Calculated properties

Calculations on the reaction O-H* + MoO2(acac)2 → O-MoO2(acac)* + Hacac (MoO2(acac)2 = bis(acetylacetonato)dioxomolybdenum) at a full inhibitor layer of bis(dimethylamino)dimethylsilane (bound by SiMe2(NMe2)2 + H* → SiC4H12N* + C2H7N; 1.8 per nm²) on amorphous Al2O3 surface with an OH density of 7.2 nm⁻² (in-plane cell area 1.11 nm², pressure of the gas 10 Pa) with transition-state theory on optB88-vdW//r2SCAN+rVV10 (remark: not checked against measurements; a higher saddle may lie on the way; an unconfirmed saddle; crowded by its periodic images; one patch of a glass that a learned potential made; the slab has a lower form; with estimated vibrations) yield an Ea(from adsorbed state, 250 °C) in the Arrhenius rate law of 0.80 eV and a common logarithm of the forward reaction rate coefficient (per second, from the adsorbed state) at 250 °C of 2.4.
Calculations on MoO2Cl2 adsorbed on a full inhibitor layer of benzenethiol (bound by PhSH → C6H5S* + ½ H2; 2.0 per nm²) on Mo (110), bare (slab cell with a surface area of 1.54 nm²) with transition-state theory on optB88-vdW//r2SCAN+rVV10 (remark: not checked against measurements; the inhibitors move aside, over an unknown barrier; with estimated vibrations) yield an Arrhenius activation energy Ea,des for desorption of the intact molecule, T = 400 °C of 1.93 eV, a log10 of the molecular desorption rate constant in s⁻¹ at 250 °C of -0.5, a log10 of the molecular desorption rate constant in s⁻¹ at 400 °C of 3.7 and a log10 of the molecular desorption rate constant in s⁻¹ at 550 °C of 6.3.
With transition-state theory on r2SCAN+rVV10, we obtain for H2 adsorbed on a full inhibitor layer of acetic acid (bound by AcOH + OH* → C2H3O2* + H2O; 3.4 per nm²) on amorphous WO3 with 4.1 OH per nm² (a model of tungsten's native oxide) (1.46 nm² cell) (remark: this method missed its lab check on layers' densities and losses; one patch of a glass that a learned potential made; the reference surface relaxed to a lower form) an Arrhenius activation energy Ea,des for desorption of the intact molecule, T = 250 °C of 0.02 eV, a log10 of the attempt frequency for molecular desorption in s⁻¹ at 250 °C of 12.7, a log10 of the molecular desorption rate constant in s⁻¹ at 150 °C of 12.5, a log10 of the molecular desorption rate constant in s⁻¹ at 250 °C of 12.5, a log10 of the molecular desorption rate constant in s⁻¹ at 350 °C of 12.5 and a log10 of the molecular desorption rate constant in s⁻¹ at 450 °C of 12.5.
With transition-state theory on rev-vdW-DF2//r2SCAN+rVV10, we obtain for the reaction [C6H6N]* + Hf(NMe2)4 → NMe2* + [C6H6N]Hf(NMe2)3 (Hf(NMe2)4 = tetrakis(dimethylamido)hafnium) at a full inhibitor layer of aniline (bound by aniline → C6H6N* + ½ H2; 3.5 per nm²), less one molecule per cell, on W(110) with a (2×1) array of threefold-coordinated O adatoms at a coverage of 0.5 ML (in-plane cell area 1.70 nm², pressure of the gas 10 Pa) (remark: not checked against measurements; from a constrained structure, not a true saddle; with estimated vibrations) a common logarithm of the forward reaction rate coefficient (per second, from the adsorbed state) at 250 °C of -13.6.
Calculations on the reaction MoCl5 → MoCl4* + Cl* at a full inhibitor layer of 3-hexyne (bound by hexyne + H* → C6H11*; 2.8 per nm²) on native oxide of Co metal (wurtzite CoO(0001) model, 5.7 bridging OH groups per nm²) (slab cell with a surface area of 1.40 nm²) with optB88-vdW//r2SCAN+rVV10 (remark: not checked against measurements; its electronic state is in doubt; this method nearly closes the oxide's gap) yield a reaction energy before product desorption, relative to the separated reactants of -0.77 eV.
Calculations on the reaction O-[C3H9Si]* + Hf(NMe2)4 → O-Hf(NMe2)3* + [C3H9Si]NMe2 (Hf(NMe2)4 = tetrakis(dimethylamido)hafnium) at a full inhibitor layer of (dimethylamino)trimethylsilane (bound by SiMe3(NMe2) → SiC3H9* + C2H6N*; 1.1 per nm²) on Ru(0001) with a (2×2) overlayer of 0.25 ML O in hcp hollow sites (in-plane cell area 1.76 nm², pressure of the gas 10 Pa) with transition-state theory on rev-vdW-DF2//r2SCAN+rVV10 (remark: not checked against measurements; a higher saddle may lie on the way; an unconfirmed saddle; with estimated vibrations) yield an Ea(from adsorbed state, 250 °C) in the Arrhenius rate law of 0.83 eV, a common logarithm of the forward reaction rate coefficient (per second, from the adsorbed state) at 250 °C of 1.7, a log kb (base 10, backward reaction, s⁻¹) at 250 °C of -4.5 and a log10 of the reaction probability per impingement at T = 250 °C of -10.3.
Calculations on tricarbonyl(trimethylenemethane)ruthenium adsorbed on Si0.5Ge0.5(100), with OH on each dimer's Si and H on its Ge, on alternate sides of the row (1.22 nm² cell) with transition-state theory on HSE06-D3(BJ)//r2SCAN+rVV10 (remark: not checked against measurements; one random arrangement of the alloy) yield an Arrhenius activation energy Ea,des for desorption of the intact molecule, T = 250 °C of 0.56 eV, a log10 of the molecular desorption rate constant in s⁻¹ at 150 °C of 10.8, a log10 of the molecular desorption rate constant in s⁻¹ at 250 °C of 12.1 and a log10 of the molecular desorption rate constant in s⁻¹ at 350 °C of 13.0.
Calculations on the reaction HfCp2Me2 → Hf(C5H5)2Me* + Me* (HfCp2Me2 = bis(cyclopentadienyl)dimethylhafnium) at a full inhibitor layer of pyridine (bound by pyridine → C5H4N* + ½ H2; 4.7 per nm²), less one molecule per cell, on Cu (111), bare (slab cell with a surface area of 1.48 nm²) with r2SCAN+rVV10 (remark: not checked against measurements) yield a reaction energy before product desorption, relative to the separated reactants of 0.18 eV.
Calculations on the reaction O-H* + GaMe3 → O-GaMe2* + CH4 (GaMe3 = trimethylgallium) at a full inhibitor layer of aniline (bound by aniline + OH* → C6H6N* + H2O; 4.2 per nm²), less one molecule per cell, on amorphous HfO2 surface with an OH density of 6.7 nm⁻² (slab cell with a surface area of 1.19 nm²) with optB88-vdW//r2SCAN+rVV10 (remark: not checked against measurements; one patch of a glass that a learned potential made) yield a transition-state energy relative to the separated reactants of -0.20 eV, an ETS − EIS, with the adsorbed state as initial state (IS) of 0.61 eV, a ΔETS, inhibited minus uninhibited surface, each at its best site of 0.31 eV, a reaction energy before product desorption, relative to the separated reactants of -2.05 eV and a net reaction energy with reactants and products at infinite separation of -1.84 eV.
Calculations on the reaction Ru(CO)3(tmm·H)* + H2 → RuH(CO)3* + tmm·H2 on disordered RuO2 layer on Ru(0001), with 3.8 OH per nm² (a model of ruthenium's native oxide), carrying the product of O-H* + Ru(tmm)(CO)3 → O-Ru(CO)3(tmm·H)* (slab cell with a surface area of 1.57 nm²) with r2SCAN+rVV10 (remark: one patch of a glass that a learned potential made) yield a transition-state Bader charge of the reacting Ru atom of 1.10 e and a transition-state Bader charge of the reacting C atom of -0.14 e.
With transition-state theory on optB88-vdW//r2SCAN+rVV10, we obtain for the reaction O-H* + Ru(tmm)(CO)3 → O-Ru(CO)3(tmm·H)* (Ru(tmm)(CO)3 = tricarbonyl(trimethylenemethane)ruthenium) at a full inhibitor layer of (dimethylamino)dimethyl(3,3,3-trifluoropropyl)silane (bound by SiMe2(C2H4CF3)(NMe2) + H* → SiC5H10F3* + C2H7N; 2.1 per nm²) on amorphous SiO2 with 4.1 OH per nm² (1.45 nm² cell, gas at 10 Pa) (remark: not checked against measurements; from a constrained structure, not a true saddle; one patch of a glass that a learned potential made; the product can fall back, so it assumes a further step that takes 1 s; the slab has a lower form; with estimated vibrations) a log10 of the net rate per site in s⁻¹ at 150 °C, for this reaction in the absence of competing ones of -13.5, a log10 of the net rate per site in s⁻¹ at 250 °C, for this reaction in the absence of competing ones of -13.7 and a log10 of the net rate per site in s⁻¹ at 350 °C, for this reaction in the absence of competing ones of -13.8.
Calculations on the reaction [C6H5S]* + MoCl5 → Cl* + [C6H5S]MoCl4* at a full inhibitor layer of benzenethiol (bound by PhSH → C6H5S* + ½ H2; 2.8 per nm²) on TiN (100), bare (in-plane cell area 1.78 nm², pressure of the gas 10 Pa) with transition-state theory on optB88-vdW//r2SCAN+rVV10 (remark: not checked against measurements; from a constrained structure, not a true saddle; in the adsorbed product the ligand only bridges to the surface; no saddle was found; the product can fall back, so it assumes a further step that takes 1 s; with estimated vibrations) yield a log10 of the net rate per site in s⁻¹ at 250 °C, for this reaction in the absence of competing ones of -1.6, a log10 of the net rate per site in s⁻¹ at 400 °C, for this reaction in the absence of competing ones of -1.1 and a log10 of the net rate per site in s⁻¹ at 550 °C, for this reaction in the absence of competing ones of -0.8.
With optB88-vdW//r2SCAN+rVV10, we obtain for the reaction N-H* + RuCp2 → N-Ru(C5H5)* + CpH (RuCp2 = bis(cyclopentadienyl)ruthenium) on amorphous Si2N2O with 1.7 NH2, 3.4 OH and 3.4 NH per nm² (1.18 nm² cell) (remark: r2SCAN+rVV10 missed its lab check on barriers; its edge-sharing tetrahedra may be unusually reactive; one patch of a glass that a learned potential made; the slab has a lower form) an ETS − EIS, with the adsorbed state as initial state (IS) of 2.25 eV and a transition-state energy relative to the separated reactants of 1.36 eV.
With optB88-vdW//r2SCAN+rVV10, we obtain for the reaction [C6H6N]* + MoCl5 → Cl* + [C6H6N]MoCl4 at a full inhibitor layer of aniline (bound by aniline + OH* → C6H6N* + H2O; 3.3 per nm²), less one molecule per cell, on hydroxylated hexagonal La2O3(0001) slab with a surface OH concentration of 10.0 nm⁻² (slab cell with a surface area of 1.20 nm²) (remark: not checked against measurements; in the adsorbed product the ligand only bridges to the surface; the slab has a lower form; the surface has many forms, and lower ones may exist) a reaction energy before product desorption, relative to the separated reactants of -1.98 eV.
With transition-state theory on ωB97M-V//r2SCAN+rVV10, we obtain for bis(acetylacetonato)dicarbonylruthenium adsorbed on Si(100)-(2×1), with one H on each dimer atom (2.36 nm² cell, gas at 10 Pa) (remark: not checked against measurements) a log10(θ) at adsorption-desorption equilibrium for the intact molecule, 250 °C, reactions ignored of -8.9.
With optB88-vdW//r2SCAN+rVV10, we obtain for Si(NCO)4 adsorbed on a-Si3N4 with an areal density of 4.3 per nm² for NH2 and 4.3 per nm² for NH (slab cell with a surface area of 1.16 nm²) (remark: not checked against measurements; one patch of a glass that a learned potential made; the slab has a lower form) an energy of molecular adsorption, with negative values meaning bound of -1.07 eV.
Calculations on the reaction MoCl5 → MoCl4* + Cl* at a full inhibitor layer of butanethiol (bound by BuSH → C4H9S* + ½ H2; 5.4 per nm²), less one molecule per cell, on bare Pt(111) (1.67 nm² cell) with r2SCAN+rVV10 (remark: not checked against measurements; the inhibitors move aside, over an unknown barrier) yield a reaction energy before product desorption, relative to the separated reactants of -1.68 eV.
With transition-state theory on rev-vdW-DF2//r2SCAN+rVV10, we obtain for bis(ethylcyclopentadienyl)ruthenium adsorbed on hydroxylated wurtzite ZnO(0001), with 5.6 bridging OH per nm² (1.08 nm² cell, gas at 10 Pa) (remark: not checked against measurements; the polar slab has an unscreened field) a log10(θ) at adsorption-desorption equilibrium for the intact molecule, 250 °C, reactions ignored of -6.3.
Calculations on the reaction [C6H6N]* + Ru(tmm)(CO)3 → [C6H6N]Ru(tmm)(CO)2* + CO (Ru(tmm)(CO)3 = tricarbonyl(trimethylenemethane)ruthenium) at a full inhibitor layer of aniline (bound by aniline → C6H6N* + ½ H2; 3.0 per nm²) on Rh (111), bare (slab cell with a surface area of 0.99 nm²) with r2SCAN+rVV10 (remark: an unconfirmed saddle; r2SCAN+rVV10's magnetism here may be an artefact) yield a transition-state Bader charge of the reacting N atom of -1.19 e, a transition-state Bader charge of the reacting Ru atom of 0.90 e and a transition-state Bader charge of the reacting C atom of 1.11 e.
Calculations on the reaction MoO(OH)(acac)2* + H2 → MoHO(OH)(acac)* + Hacac on AlN(0001), with NH2 on three in four of the top Al atoms and NH3 on the rest, carrying the product of N-H* + MoO2(acac)2 → N-MoO(OH)(acac)2* (1.00 nm² cell, gas at 10 Pa) with transition-state theory on ωB97M-V//r2SCAN+rVV10 (remark: not checked against measurements; an unconfirmed saddle; the polar slab has an unscreened field; the precursor's own reaction is doubtful; the saddle covers only part of the step; with estimated vibrations) yield a log kb (base 10, backward reaction, s⁻¹) at 250 °C of 3.0.
With ωB97M-V//r2SCAN+rVV10, we obtain for the reaction O-H* + Ru(cymene)(chd) → O-Ru(cymene)(chd·H)* (Ru(cymene)(chd) = (1,3-cyclohexadiene)(p-cymene)ruthenium) on amorphous Ta2O5 with 4.7 OH per nm² (1.27 nm² cell) (remark: not checked against measurements; one patch of a glass that a learned potential made; other bonds change too; the slab has a lower form) a reaction energy before product desorption, relative to the separated reactants of -1.20 eV.
With rev-vdW-DF2//r2SCAN+rVV10, we obtain for an inhibitor layer of 3-hexyne (bound by hexyne → C6H9* + ½ H2) on bare cubic TaN(100), distorted (1.54 nm² cell) (remark: r2SCAN+rVV10 missed its lab check on layers' densities and losses; its electronic state is in doubt) a stepwise reaction energy per added molecule for a coverage increase from 0 to 0.6 molecules/nm² of -2.00 eV.
Calculations on the initial uptake of bis(ethylcyclopentadienyl)ruthenium with no inhibitor on θ-TaN(0001), with a full layer of NH in the places of the next N versus methylated amorphous SiO2 (a model of SiOCH), with 2.8 Si-CH3 and 1.4 OH per nm² (precursor at 10 Pa) with transition-state theory on optB88-vdW//r2SCAN+rVV10 (no better than guessing on published processes) (remark: r2SCAN+rVV10 missed its lab check on sticking probabilities; first steps on ideal surfaces, not a film's selectivity; one patch of a glass that a learned potential made; the limits are for a further step that takes 1 s or no time; the slab may have a lower form; this approach missed its lab check on selectivity; uptake on SiOCH may be too high) yield a lower limit of log10 of the uptake rate on NH-covered TaN over that on SiOCH (150 °C) of -13.9 and a upper limit of log10 of the uptake rate on NH-covered TaN over that on SiOCH (150 °C) of -10.2.
Calculations on the reaction RuCp2 → Ru(C5H5)* + C5H5* (RuCp2 = bis(cyclopentadienyl)ruthenium) on amorphous InGaZnO4 surface with an OH density of 6.9 nm⁻² (in-plane cell area 1.16 nm², pressure of the gas 10 Pa) with transition-state theory on HSE06-D3(BJ)//r2SCAN+rVV10 (remark: r2SCAN+rVV10 missed its lab check on sticking probabilities; one patch of a glass that a learned potential made; other bonds change too; the product can fall back, so it assumes a further step that takes 1 s; the saddle may be that of another motion; the slab has a lower form; with estimated vibrations) yield a log10 of the net rate per site in s⁻¹ at 150 °C, for this reaction in the absence of competing ones of -27.0, a log10 of the net rate per site in s⁻¹ at 250 °C, for this reaction in the absence of competing ones of -24.4, a log10 of the net rate per site in s⁻¹ at 350 °C, for this reaction in the absence of competing ones of -22.7 and a log10 of the net rate per site in s⁻¹ at 450 °C, for this reaction in the absence of competing ones of -21.4.